According to r2SCAN+rVV10, NaYP2S6 in C2 has a net magnetic moment μ of 0.00 Bohr magnetons per atom.
According to HSE06 hybrid DFT, Sr4Cu2MgTe2Se2F4 in P-4m2 has a ΔEf of -2.41 eV/atom.